{"formula": "Mg2Si2AsP3", "sg": "C2", "xc": "QSGW with the vertex", "vertex-corrected QSGW band gap [eV]": 2.32, "minimum vertical gap Eg,dir at the vertex-corrected QSGW level [eV]": 2.32}
{"formula": "YSc15In32O72", "sg": "P3", "xc": "DFT-HSE06", "calculated band gap with SOC [eV]": 3.98}
{"formula": "PbMgF6", "sg": "R-3", "xc": "DFT-r2SCAN", "ΔHf [eV per atom]": -2.76}
{"formula": "Fe6Ga2B", "sg": "Fm-3m", "case": "elements: metals", "xc": "DFT-r2SCAN", "lowest energy change on exchanging the positions of two dissimilar atoms [eV]": 1.19}
{"formula": "(310) Zr2N surface", "sg": "P42/mnm", "xc": "DFT-PBEsol", "surface energy σ [J/m²]": 2.31}
{"formula": "Co3Sn5Ge", "sg": "C2/m", "xc": "DFT-r2SCAN", "B0 [GPa]": 86}
{"formula": "Rb4MgCl6", "sg": "R-3c", "case": "gap: HSE06, wavelength: 589, thickness: 500", "xc": "r²SCAN+rVV10 with independent particles and HSE06's gap, at long wavelengths", "independent-particle refractive index in the long-wavelength limit": 1.60, "independent-particle birefringence Δn in the long-wavelength limit": 0.008}
{"formula": "(101) TlBa8Ag7Te8F8 surface", "sg": "I-4m2", "xc": "r²SCAN+rVV10", "surface energy σ [J/m²]": 0.51}
{"formula": "(01-12) magnesium orthotellurate surface", "sg": "R-3", "xc": "DFT-r2SCAN", "surface energy σ [J/m²]": 1.37}
{"formula": "TiRuSi", "sg": "Ima2", "xc": "DFT-r2SCAN", "ΔHf [eV per atom]": -0.92}
{"formula": "(100) GaZr6N3 surface", "sg": "P21/m", "xc": "DFT (LDA)", "surface energy σ [J/m²]": 1.94}
{"formula": "CdZn2O3", "sg": "Cmc21", "xc": "DFT-r2SCAN", "volumetric mass density [g cm⁻³]": 6.15, "energy relative to competing phases [meV/atom]": 25, "cohesion energy [eV per atom]": 3.57}